Simulation summary

When a Mo atom (bonded to 2 O and 2 Cl, and to 2 C of the surface) of intact adsorbed MoO2Cl2 on bare diamond(100), with symmetric dimers (2×1) (coverage 0.99 per nm²) is calculated with r2SCAN+rVV10 (remark: partly dissociated, with a bond stretched by over 18%), the smallest bond length d(Mo–O) is 1.66 angstrom, the distance from Mo to its farthest bonded O neighbor is 1.97 angstrom, the smallest bond length d(Mo–Cl) is 2.34 angstrom, the distance from Mo to its farthest bonded Cl neighbor is 2.82 angstrom, the minimum Mo–C bond distance to the substrate is 2.08 angstrom and the maximum bond length r_max(Mo–C_surf) is 2.22 angstrom.